2H-SiC in P63mc, (10-10) surface
functional: DD-RSH-CAM, as a correction to r2SCAN+rVV10
E$_{vac}$ − E$_{VBM}$ (DD-RSH-CAM): 6.26 eV
electron affinity χ calculated with DD-RSH-CAM: 2.83 eV
experiment: SiC (phase not stated): ionisation energy = 6.46 eV (p-type; sum of electron affinity and band gap), electron affinity = 4 eV

rock-salt strontium oxide(100) surface
functional: DD-RSH-CAM, as a correction to r2SCAN+rVV10
E$_{vac}$ − E$_{VBM}$ (DD-RSH-CAM): 5.43 eV
electron affinity χ calculated with DD-RSH-CAM: -0.96 eV
experiment: SrO (Fm-3m): electron affinity = 1 eV